monoclinic MgPd₄Cu [#12] | r2SCAN | Pd 4d contribution to N(E_F) in states per eV per Pd atom 0.46 | Cu 3d contribution to N(E_F) in states per eV per Cu atom 0.17